Calculated properties

Crystal; Space group; Case; Functional; Remark; Result
cubic GaP; -; N–vacancy defect pair (NP–VGa), charge -2, spin 1/2, about C1 symmetry, nucleus: P with 4 Ga at 2.36 to 2.41 Å, 7.45 Å from the atom with the most spin; DD-PBE0 on HSE06 geometries; -; site spin magnetisation (Voronoi-cell integration) 0.033 electrons
wurtzite GaN; P63mc, #186; Cd–Mn defect pair (CdGa–MnGa), charge -1, spin 2, about Cs symmetry, nucleus: Ga with 4 N at 1.95 Å, 3.18 Å from the atom with the most spin, mean of 2 alike; PBEsol on HSE06 geometries; -; site spin magnetisation (Voronoi-cell integration) 0.007 electrons
4H-SiC; -; Al–Be defect pair (AlSi–BeSi), 4H polytype, charge -1, spin 1, on the hexagonal site of Si and the hexagonal site of Si, about C1 symmetry, nucleus: Si with 4 C at 1.86 to 1.90 Å, 1.86 Å from the atom with the most spin; DD-PBE0 on HSE06 geometries; the ground state is unsure; site spin magnetisation (Voronoi-cell integration) 0.007 electrons
monoclinic ZrO2; P21/c; Pd on Zr's site, charge -3, spin 1/2, about C1 symmetry, nucleus: Pd with 4 O at 2.09 to 2.26 Å, part of the defect and with the most spin; DD-PBE0 on HSE06 geometries; -; site spin magnetisation (Voronoi-cell integration) 0.754 electrons
alpha-Al2O3; R-3c, #167; C–C defect pair (CO–CO), charge +1, spin 1/2, about C1 symmetry, nucleus: Al with 5 O at 1.86 to 1.98 Å and 1 C at 2.04 Å, 2.04 Å from the atom with the most spin; r2SCAN on HSE06 geometries; -; site spin magnetisation (Voronoi-cell integration) 0.031 electrons
diamond cubic Si; Fd-3m; Bi on Si's site next to a vacancy of Si, charge +1, spin 1, about Cs symmetry, nucleus: Bi with 3 Si at 2.74 to 2.77 Å, part of the defect, 3.31 Å from the atom with the most spin; r2SCAN on HSE06 geometries; the ground state is unsure; site spin magnetisation (Voronoi-cell integration) 0.020 electrons
cubic InP; F-43m, #216; P–vacancy defect pair (PIn–VIn), charge 0, spin 1/2, about Cs symmetry, nucleus: In with 4 P at 2.51 to 2.73 Å, 6.27 Å from the atom with the most spin, mean of 2 alike; PBEsol on HSE06 geometries; a lower, rearranged state exists; site spin magnetisation (Voronoi-cell integration) 0.010 electrons
HfZrO4; Pc; La on Hf's site next to Y on Zr's site, polar orthorhombic phase, Hf and Zr in alternate (001) planes, charge -1, spin 1/2, about C1 symmetry, nucleus: Hf with 7 O at 2.07 to 2.20 Å, 2.13 Å from the atom with the most spin; r2SCAN on HSE06 geometries; "this charge is never the stable one; the defect's images may have set the spin's place"; site spin magnetisation (Voronoi-cell integration) -0.008 electrons
rutile SnO2; -; Sb–Zn defect pair (SbSn–ZnSn), charge 0, spin 1/2, about Cs symmetry, nucleus: Sn with 6 O at 2.00 to 2.13 Å, 2.13 Å from the atom with the most spin; HSE; -; "site spin magnetisation (Voronoi-cell integration) -0.006 electrons; s contribution to the site's PAW-sphere spin magnetisation -0.004 electrons; integrated p spin density inside the atomic PAW sphere -0.007 electrons; d-orbital spin population in the atom's PAW sphere -0.002 electrons; atomic f spin population ρf (PAW sphere) 0.001 electrons"
zinc-blende GaAs; -; interstitial Ta (Ta_i), charge +1, spin 1, about C3v symmetry, nucleus: Ga with 4 As at 2.38 to 2.55 Å and 1 Ta at 2.69 Å, 2.69 Å from the atom with the most spin, mean of 3 alike; DD-PBE0 on HSE06 geometries; -; site spin magnetisation (Voronoi-cell integration) 0.048 electrons
zircon (ZrSiO4); -; Si-site Al (AlSi), charge 0, spin 1/2, about Cs symmetry, nucleus: Si with 4 O at 1.62 to 1.64 Å, 3.98 Å from the atom with the most spin; DD-PBE0 on HSE06 geometries; a lower, rearranged state exists; site spin magnetisation (Voronoi-cell integration) 0.000 electrons
ferroelectric orthorhombic HfO2; -; Al–Sc defect pair (AlHf–ScHf), charge -1, spin 1/2, about C1 symmetry, nucleus: Hf with 7 O at 2.06 to 2.33 Å, 3.61 Å from the atom with the most spin; r2SCAN on HSE06 geometries; "this charge is never the stable one; the electron may be partly the host's own"; site spin magnetisation (Voronoi-cell integration) -0.001 electrons
alpha-quartz SiO2; P3221, #154; Si-site Ir (IrSi), charge -2, spin 1/2, about C1 symmetry, nucleus: Ir with 4 O at 1.98 to 2.05 Å, part of the defect and with the most spin; DD-PBE0 on HSE06 geometries; -; site spin magnetisation (Voronoi-cell integration) 0.827 electrons
zircon-type HfSiO4; -; Al–H defect pair (Al_Si–H_i), charge -1, spin 1/2, about C1 symmetry, nucleus: Si with 4 O at 1.63 to 1.64 Å, 1.95 Å from the atom with the most spin; r2SCAN on HSE06 geometries; this charge is never the stable one; site spin magnetisation (Voronoi-cell integration) 0.001 electrons
C; Fd-3m; Li on C's site, charge 0, spin 3/2, about C3v symmetry, nucleus: C with 3 C at 1.48 Å and 1 Li at 1.74 Å, with the most spin; r2SCAN on HSE06 geometries; -; site spin magnetisation (Voronoi-cell integration) 0.524 electrons
wurtzite AlN; P63mc; Si on Al's site next to Ti on Al's site, charge +1, spin 1/2, about C1 symmetry, nucleus: Al with 4 N at 1.88 to 1.90 Å, 3.02 Å from the atom with the most spin; PBEsol on HSE06 geometries; -; site spin magnetisation (Voronoi-cell integration) 0.006 electrons